DFT (PBEsol) run on B2 CuY finished: average DOS within approximately ±0.4 eV of the Fermi level = 0.686 states/eV per atom
r2SCAN meta-GGA run on Si2CGe (space group P3m1) finished: average DOS within approximately ±0.4 eV of the Fermi level = 0.196 states/eV per atom
DFT (PBEsol) run on SbVTeSe3, isolated sheet finished: average DOS within approximately ±0.4 eV of the Fermi level = 0.502 states/eV per atom, spin polarisation in the vicinity of the Fermi level = 40.13 %, largest atomic spin magnetic moment = 1.081 μB, mixing enthalpy ΔH_mix with respect to SbVSe4 and SbVTe4 in the same 2D structure = -0.585 meV per atom
PW91 run on Ti3ZrSi8 (space group Cm), niobium at the titanium position (site 2 of 2), 1 in 6 finished: average DOS within approximately ±0.4 eV of the Fermi level = 0.305 states/eV per atom
DFT (PBEsol) run on C15 ZrZn2 (space group Fd-3m), Ta substituting for Zr, 1 in 8 (remark: doubtful) finished: average DOS within approximately ±0.4 eV of the Fermi level = 0.909 states/eV per atom
DFT (PBEsol) run on Co7Hf4Ge6 (space group Im-3m), neutral cobalt vacancy defect (4-fold site), 34-atom cell finished: average DOS within approximately ±0.4 eV of the Fermi level = 0.529 states/eV per atom
r2SCAN meta-GGA run on pyrite-type PtSb2(111) slab, 7.5 Å film (remark: doubtful: the cell's symmetry or starting geometry may have kept it from a lower structure) finished: average DOS within approximately ±0.4 eV of the Fermi level = 0.612 states/eV per atom
r²SCAN+rVV10 run on Al2Co (space group P-3m1), gallium at the aluminum position, 25% Ga finished: average DOS within approximately ±0.4 eV of the Fermi level = 0.482 states/eV per atom, spin polarisation in the vicinity of the Fermi level = -26.45 %, total spin magnetic moment of the cell = 1.768 μB, largest atomic spin magnetic moment = 1.102 μB
PBE+D3(BJ) run on WMo2TiSe8 (space group P-6m2), neutral Se vacancy (site 4 of 4), 36-atom cell finished: average DOS within approximately ±0.4 eV of the Fermi level = 0.209 states/eV per atom
DFT (PBE) run on Sn2AuCu5 (space group Amm2) finished: average DOS within approximately ±0.4 eV of the Fermi level = 0.283 states/eV per atom
DFT (PBE) run on Bi3La5 (space group P6_3/mcm) finished: average DOS within approximately ±0.4 eV of the Fermi level = 1.038 states/eV per atom
DFT (PBEsol) run on VSiC2 (space group R3m), indium at the vanadium position, 1 in 7 finished: average DOS within approximately ±0.4 eV of the Fermi level = 0.421 states/eV per atom
DFT-LDA run on Ta3HfC4 (space group Pm-3m) (remark: doubtful) finished: average DOS within approximately ±0.4 eV of the Fermi level = 0.315 states/eV per atom
PW91 run on Ga2Zn3Ag3 (space group Amm2), aluminum at the zinc position (site 1 of 2), 1 in 12 finished: average DOS within approximately ±0.4 eV of the Fermi level = 0.257 states/eV per atom
r²SCAN+rVV10 run on TaSn3Se8 (space group P2/m) finished: average DOS within approximately ±0.4 eV of the Fermi level = 0.193 states/eV per atom
DFT-LDA run on Sn2Cu3Ag3 (space group Pmm2), neutral tin vacancy defect (site 2 of 2), under -0.75% of biaxial strain in the (100) plane (on the ordered crystal's own axes), 32-atom cell finished: average DOS within approximately ±0.4 eV of the Fermi level = 0.282 states/eV per atom
DFT-LDA run on PtGe2 (space group Pnnm), neutral antisite platinum on the germanium sublattice, 24-atom cell finished: average DOS within approximately ±0.4 eV of the Fermi level = 0.423 states/eV per atom
DFT (PBEsol) run on W2MoGeSi5 (space group Cm), neutral Ge-on-Si antisite (next to 1 Mo, 5 Si and 4 W), 27-atom cell finished: average DOS within approximately ±0.4 eV of the Fermi level = 0.148 states/eV per atom
r2SCAN meta-GGA run on Fe4LaP12 (space group Im-3), manganese at the iron position, 25% Mn finished: average DOS within approximately ±0.4 eV of the Fermi level = 0.111 states/eV per atom, spin polarisation in the vicinity of the Fermi level = -75.04 %, total spin magnetic moment of the cell = 1.99 μB, largest atomic spin magnetic moment = 2.046 μB
DFT (PBEsol) run on Sc5InN5Sb (space group P3m1), zinc at the scandium position (site 5 of 5), 1 in 15 finished: average DOS within approximately ±0.4 eV of the Fermi level = 0.167 states/eV per atom
LAK run on NbTa2N3 (space group P-6), zirconium at the tantalum position (3-fold site), 1 in 12 finished: average DOS within approximately ±0.4 eV of the Fermi level = 0.083 states/eV per atom
DFT (PBE) run on MgNi4S8 (space group R-3m), neutral S vacancy (3-fold site), 26-atom cell (remark: doubtful) finished: average DOS within approximately ±0.4 eV of the Fermi level = 0.588 states/eV per atom
DFT (PBEsol) run on PbSiGe2 (space group P3m1) (remark: doubtful) finished: average DOS within approximately ±0.4 eV of the Fermi level = 0.133 states/eV per atom
PW91 run on PbSi3C2Ge2 (space group Pm) finished: average DOS within approximately ±0.4 eV of the Fermi level = 0.222 states/eV per atom
DFT (PBEsol) run on Au (space group Im-3m) finished: average DOS within approximately ±0.4 eV of the Fermi level = 0.278 states/eV per atom
WC run on rhombohedral Bi (space group R-3m) (remark: doubtful) finished: average DOS within approximately ±0.4 eV of the Fermi level = 0.208 states/eV per atom
PBE+D3(BJ) run on CsCl-type LiAg finished: average DOS within approximately ±0.4 eV of the Fermi level = 0.271 states/eV per atom
DFT-LDA run on TaNbW2S8 (space group Imm2) finished: average DOS within approximately ±0.4 eV of the Fermi level = 0.346 states/eV per atom
rev-vdW-DF2 run on Ti3ZrN4 (space group Pm-3m) finished: average DOS within approximately ±0.4 eV of the Fermi level = 0.434 states/eV per atom
DFT (PBE) run on MnFeNi2 (space group P4/mmm), Co substituting for Mn, 12.5% Co finished: average DOS within approximately ±0.4 eV of the Fermi level = 1.079 states/eV per atom, spin polarisation in the vicinity of the Fermi level = -17.72 %, total spin magnetic moment of the cell = 54.33 μB, largest atomic spin magnetic moment = 3.309 μB
DFT-LDA run on Pb3La (space group P4/mmm), neutral hydrogen interstitial, under +1% of biaxial strain in the (001) plane, 32-atom cell finished: average DOS within approximately ±0.4 eV of the Fermi level = 0.613 states/eV per atom
optB88-vdW run on PbMg5 (space group P-62m), tin at the magnesium position (next to 10 Mg and 2 Pb), 1 in 30 finished: average DOS within approximately ±0.4 eV of the Fermi level = 0.416 states/eV per atom